Simulation summary

* CaYNi2As2 (space group P6_3/mmc), neutral Y vacancy (VY), supercell size: 36 atoms, reference: pure elements: PET-OMat-S (machine-learned potential) formation energy E_f 4.37 eV
* Ti2Ga3(100) (space group P4/m), 9.3 Å slab: PET-MAD-S 1.6 (machine-learned potential) surface energy σ 1.69 J/m2
* Ca2LaSe3 (space group P-3m1), Br replacing Se (BrSe) (next to 3 Ca and 3 La), 1 of 12 replaced: r2SCAN cell length a 4.208 Å, unit-cell parameter c 10.53 Å, average of the 6 shortest interatomic distances from the doping site 3.108 Å, relative change in volume per atom 0.010 %
* KNbO3 (space group P4mm), Ca substituting for K, 25% Ca: Hartree-Fock (remark: doubtful) total spin moment per cell 0.000 μ_B, maximum spin magnetic moment on a single atom 0.000 μ_B
* AgZnVO4, (100) film, about 8 Å thick, with S for the outermost O: PBEsol ionization potential 6.43 eV
* Nb2IrPdSi2 (space group Pmc21), As substituting for Si (site 1 of 2), 1 in 8: r2SCAN substitutional energy 0.94 eV
* Fe5Ag2Pt2Ni (space group Pmm2): HISS (remark: doubtful: it includes the strain energy of another functional's geometry) energy relative to the composition-weighted average of Fe5Pt4Ni and Fe5Ag4Ni in their Pmmm forms -28.83 meV/atom
* Mg2HgZnS4(11-20) (space group P3m1), 8.0 Å slab: HSEsol ionization potential 6.71 eV